Computed values

| Formula | Symmetry | Case | Method | Volume per atom [Å^3/atom] |
|---|---|---|---|---|
| InGa2P3 | P3m1 | +0.5% biaxial strain in the (0001) plane | PBEsol | 22 |